Calculated properties

Formula, Space group, System, Theory, Average DOS within approximately ±0.2 eV of the Fermi level [states/eV per atom]
cubic La3GaBr3, #221, -, PBE, 0.308
monoclinic TaNbSe5, #6, on the lattice of TaNbS5, PBE, 0.476